First-principles data

According to PBE+U, Ag2MnO2F (P-3m1) has a largest spin moment on one atom of 4.110 μB. According to WC, WCrO6 (P4/mmm) (-3% biaxial strain in the (001) plane, other dimensions held) (remark: doubtful) has a largest spin moment on one atom of 0.125 μB. At the HSEsol level, rock-salt MnS (at 12 GPa) (remark: not the ground state) shows a largest spin moment on one atom of 4.351 μB. When MnS (α, Fm-3m) at ambient pressure is measured, the ordered moment is 5 μB (for Mn, low temperature, neutron diffraction). At the r²SCAN level, FeMn3O7 (R-3) shows a largest spin moment on one atom of 3.880 μB. At the PBEsol level, Ti2CoCu (P4/mmm) (+4.5% shear strain between [100] and [001]) (remark: doubtful) shows a largest spin moment on one atom of 0.433 μB. At the r2SCAN+D3(BJ)-ATM level, HfTi2VO8 (Pm) (+1.6% uniaxial strain along [100]) shows a largest spin moment on one atom of 0.785 μB. At the HSE03 level, VCuI2F (P2/m) (on the lattice of VCuBr2F) shows a largest spin moment on one atom of 2.037 μB. According to r²SCAN, Rb4Co2O5 (C2/c) has a largest spin moment on one atom of 2.810 μB.